Calculated properties

tetragonal Cr8Co (space group I4/mmm, No. 139)
functional: r²SCAN
main component Vzz of the EFG tensor at Co: -0.39 ×10²¹ V/m²
EFG asymmetry (Co): 0.00
absolute value of the nuclear quadrupole coupling constant of cobalt: 3.96 MHz
highest pure quadrupole resonance frequency of cobalt: 0.848 MHz

hexagonal La3PtAl3Ge2 (space group P-62m, No. 189)
functional: r²SCAN
optical absorption per unit volume of a small spherical particle in water between 400 and 700 nm: 11 μm²/μm³
optical absorption per unit volume of a small spherical particle in water between 700 and 1350 nm: 3.5 μm²/μm³

DyMoO4Cl (space group C2/m)
functional: HSE06
remark: 4f levels left out
calculated Eg^dir: 4.17 eV

CsAgMnSe2 (space group I-4m2)
functional: r²SCAN+rVV10
largest local spin moment inside an integration sphere: 4.29 μB